We ran r2SCAN meta-GGA on an O atom (neighbours Ga at 1.87 Å (which has 4 O), Ga at 2.04 Å (4 O), In at 2.16 Å (4 O); 1.81 Å from the defect) at an O vacancy (charge +2; the missing O was bonded to 3 In and 1 Ga; nearest metals Ga at 2.1 Å, In at 2.3 Å, In at 2.6 Å, In at 2.6 Å and Ga at 3.3 Å) in low-density non-crystalline InGaZnO4 (mass density 5.53 g/cm³) (remark: such values missed their lab check; a learned potential made the glass; includes a lasting rearrangement of the glass) and found that its ¹⁷O QCC (C_Q) is 6.31 MHz and its asymmetry parameter η of the electric field gradient tensor is 0.42.